Calculated properties

CH3C(CH)CH2/MoSi2(10-11) (hexagonal phase, Si termination) by rev-vdW-DF2 → d(C_ads–Si_surf), shortest 1.88 Å, d(C_ads–Mo_surf), shortest 2.62 Å, largest C-C bond length inside the adsorbate 1.50 Å
free pair of neutral platinum and lead atoms, lowest electronic state found, relative to the separate atoms by scalar-relativistic ωB97M-V (remark: not checked against measurements; lacks spin-orbit coupling, which matters here) → interaction energy at a separation of 1.2 Å 160.7 eV, interaction energy at a separation of 1.3 Å 104.4 eV, interaction energy at a separation of 1.4 Å 67.69 eV, interaction energy at a separation of 1.5 Å 42.96 eV, interaction energy at a separation of 1.6 Å 26.09 eV, interaction energy at a separation of 1.8 Å 7.741 eV
Mo(110), with half a layer of O in threefold hollows (2×1), N atom (bonded to O, and to 3 Mo of the surface) of intact adsorbed NO, coverage 0.89 per nm² by RPBE ΔSCF on r²SCAN+rVV10 geometries (remark: a bond of the surface opens) → BE(N 1s) relative to the Fermi edge with single-line experimental calibration 398.30 eV
H-terminated AlN(000-1), reaction Mg(C5H5)2(g) + H* → MgC5H5* + C5H6(g) (exchange with a surface group; the molecule's C atom bonds to the surface group's H atom, and the rest of the molecule stays on the surface) at a surface N atom, H on three top atoms in four, 1.00 nm² cell by rev-vdW-DF2//r²SCAN+rVV10 (remark: not checked against measurements; includes a rearrangement after desorption) → E_des of the gaseous product -0.44 eV
amorphous In-Zn oxide (In:Zn = 1:1), In atom (bonded to 5 O; 3.73 Å from the defect) at interstitial H (charge -1; as H on metal; nearest metals Zn at 1.6 Å, In at 2.1 Å, In at 2.3 Å, Zn at 2.6 Å and Zn at 3.1 Å) by r²SCAN (remark: not checked against measurements; a learned potential made the glass; usually not the lowest form at this charge; includes a lasting rearrangement of the glass; without the cell's charged background, about 0.2 eV higher per unit of positive charge; with the core hole its sign may differ) → In 1s XPS binding energy shift (initial-state approximation) referenced to the mean of all In sites in the defect-free film -0.09 eV, In 1s binding energy shift without final-state effects, relative to the same atom in the absence of the defect -0.16 eV
elementary step cyclo[C(CH)CHCHCHCH]* + O* -> cyclo[C(C)CHCHCHCH]* + OH* on the Rh(211) surface by harmonic transition-state theory on r²SCAN+rVV10//rev-vdW-DF2 (remark: the same calculation in rev-vdW-DF2 missed its lab check on barriers; the slab's lower magnetic state isn't used) → log₁₀(k1/s⁻¹), forward step, per site with θ = 1 for each adsorbed reactant, T = 200 °C 5.3, log₁₀(k1/s⁻¹), forward step, per site with θ = 1 for each adsorbed reactant, T = 300 °C 6.6, log₁₀(k1/s⁻¹), forward step, per site with θ = 1 for each adsorbed reactant, T = 400 °C 7.6, common logarithm of the rate constant of the back reaction in s⁻¹ per site, at 300 °C and unit coverages 1.5
germanium (100) surface in the 2×1 reconstruction with one hydrogen atom at each end of every dimer, etch step (*Ge)GeF3 + HCl(g) → *GeH + GeClF3(g) (HCl breaking the last Ge-Ge back bond; once the site has reacted with 2 HF), 1.28 nm² cell by HSE06-D3(BJ)//r²SCAN+rVV10 (remark: r2SCAN+rVV10 missed its lab check on barriers; a better way to the gas may need less; other bonds change too) → overall energy barrier (largest increase from any state to a subsequent one, including desorption) 1.85 eV
magnesium oxide, substitutional gallium impurity at the magnesium site (Ga_{Mg}), charge +1, no free-carrier scattering, 1e20 defects/cm³ by HSE06 (partly with r²SCAN force constants) + T-matrix and Boltzmann transport (remark: the same calculation in r2SCAN missed its lab check on dopants that give free carriers) → average phonon-defect scattering rate at 2 THz due to the mass difference only 0.40 ns⁻¹, average phonon-defect scattering rate at 3 THz due to the mass difference only 3.1 ns⁻¹, average phonon-defect scattering rate at 4 THz due to the mass difference only 20 ns⁻¹, average phonon-defect scattering rate at 6 THz due to the mass difference only 170 ns⁻¹, average phonon-defect scattering rate at 8 THz due to the mass difference only 35 ns⁻¹, average phonon-defect scattering rate at 12 THz due to the mass difference only 19 ns⁻¹
surface reaction Mo(NH2)Br(ads) → Mo(HBr)(NH)(ads) on Mo/N-terminated β-Mo2N(001) by r²SCAN+rVV10//rev-vdW-DF2 (remark: this method puts whole depositions too far uphill; the program warned about an electronic state) → ΔE of reaction with adsorbates at infinite separation 2.76 eV
Σ61 (650)[001] symmetric tilt grain boundary in fcc Ir by r²SCAN → minimum Ir-Ir distance 2.41 Å
IGZO in P2/m, substitutional osmium impurity at the gallium site (Os_{Ga}), with its cations ordered, net spin 2 μB at charge +1 and 3 μB at charge 0 by HSE06 (remark: a lower electronic state was found; from an extrapolated curve; such values missed their lab check) → reorganization energy in charge state 0, from the optimized geometry of charge state +1 1.10 eV, SHR in charge state 0, from the geometry of charge state +1 32
amorphous Si3N4 with 4.3 NH2 and 4.3 NH per nm², etch step (*N)SiF3 + HF(g) → *NH + SiF4(g) (HF breaking the last Si-N back bond; once the site has reacted with 2 HF; the site also has a dative bond to *NH2), at the Si that starts bonded to F at 1.61, F at 1.61, F at 1.63, N at 1.73 and N at 2.15 Å, whose 1.73 Å bond breaks, 1.16 nm² cell by r²SCAN+rVV10 (remark: its edge-sharing tetrahedra may be unusually reactive; one patch of a glass that a learned potential made; one site of one small amorphous model; the surface is metastable, as it has a lower form) → calculated thin-slab band gap including surface states after the reaction step and removal of any gaseous product 3.86 eV
bare Pt(111), one impact of a neutral 14.3 eV Xe atom, incident at 45° from the normal, on a line that passes 1.34 Å from Pt at the top and 1.03 Å from Pt at the top, slab at 0 K, at the moment of the greatest force on the projectile by r²SCAN (remark: not checked against measurements; one trajectory, not a mean) → potential energy U, with U = 0 for the slab at rest and the projectile infinitely far away 5.88 eV
Bi at the Σ9 (221)[1-10] symmetric tilt grain boundary in fcc Au, substituting for Au 0.6 Å from the boundary plane, one solute atom per 0.77 nm² by r²SCAN (remark: this method missed its lab check) → segregation energy relative to a substitutional site in bulk Au (negative = favorable segregation) -0.32 eV
2H-MoSe2:V (P63/mmc, [V] = 5.0×10²⁰ cm⁻³, 3.12% of Mo sites), bulk layered crystal, periodic array of neutral dopants, at the undoped r2SCAN+rVV10 lattice, no spin-orbit coupling by TASK on r²SCAN+rVV10 geometries (remark: not checked against measurements) → rigid-band EV − EF of the undoped host at the same hole density 0.254 eV, Fermi-level density of states N(EF) for the same number of holes in rigid host bands 3.1e+21 per eV per cm³
InMe3 adsorbed on Si(100)-(2×1), with one OH and one H on each dimer, and every OH on the same side of the row, coverage 0.85 per nm², intact by r²SCAN+rVV10 (remark: not checked against measurements) → adsorption energy, negative when adsorption is favourable -0.91 eV